At the r2SCAN level, InSiHSe$_{4}$ (space group P2$_{1}$) (element: Se) shows an average Se 3d5/2 screening shift of 0.69 eV.
At the r2SCAN level, TiH$_{2}$Se$_{4}$ (space group P2$_{1}$) (element: Se) shows an average Se 3d5/2 screening shift of 0.60 eV.